DFT results

We ran r2SCAN+U on spinel FeV2O4 and found that its ρ is 4.83 g/cm³ and its ΔE vs. competing phases is -31 meV per atom. In the lab, it shows a density of 4.89 g/cm³ (spinel, X-ray density). We ran r2SCAN on LiPdTl4 (I4/mcm) and found that its ρ is 10.96 g/cm³, its ΔE vs. competing phases is 2 meV per atom, its cohesion energy is 2.51 eV per atom and its D(EF) is 0.35 per eV per atom.